{"compound": "wurtzite gallium(III) nitride", "system": "N vacancy complexed with N-site S (VN–SN), charge +1, spin 1/2, about C1 symmetry, nucleus: Ga with 2 N at 1.95 Å, 1 S at 2.34 Å and 1 Ga at 2.62 Å, 3.16 Å from the atom with the most spin", "method": "PBEsol on HSE06 geometries", "quadrupole coupling eQVzz/h of ⁶⁹Ga [MHz]": 35.0, "net spin on the atom (in its Voronoi cell) [electrons]": 0.139}
{"compound": "β-Ga2O3", "space_group": "C2/m", "system": "Ca on Ga's site next to Cl on O's site, charge +2, spin 1, on the Ga site with 4 O at a mean 1.84 Å and the O site with 3 Ga at a mean 1.91 Å, about C1 symmetry, nucleus: Ga with 4 O at 1.81 to 1.89 Å, 1.89 Å from the atom with the most spin", "method": "DD-PBE0 on HSE06 geometries", "quadrupole coupling eQVzz/h of ⁶⁹Ga [MHz]": 35.4, "net spin on the atom (in its Voronoi cell) [electrons]": -0.005}